First-principles data

compound	method	result
germanium in the (001) face of silicon at +1.5 percent strain with the chlorine chemical potential set to Δμ = −0.04 eV	VASP (PBE)	surface free energy γs 0.365 J m-2; mean surface stress ⟨f⟩ 0.130 N/m; distance in chemical potential to a phase boundary 0.84 eV; segregation energy ΔE_seg -0.0500 eV
silicon in the (001) face of germanium at +1.6 percent strain with the bismuth chemical potential set to Δμ = −0.05 eV	DFT (r2SCAN)	surface free energy γs 0.359 J m-2; Δμ at which the surface clears -0.756 eV; mean surface stress ⟨f⟩ -0.219 N/m; distance in chemical potential to a phase boundary 0.71 eV; segregation energy ΔE_seg 0.0763 eV